First-principles data

Task: estimate the HSE06 result for RbBe4As2P (C2/m) (remark: doubtful: it includes the strain energy of another functional's geometry).
Answer: alloy formation enthalpy from the R-3m parent compounds RbBe4P3 and RbBe4As3 9.686 meV/atom

Task: estimate the PBEsol result for a neutral Cd-on-Hg antisite defect (Cd_Hg) (site 4 of 6) in triclinic CdHg6Te7 (cadmium mercury telluride) (P1) (28-atom supercell).
Answer: calculated HOMO-LUMO energy gap ΔEHL 0.000 eV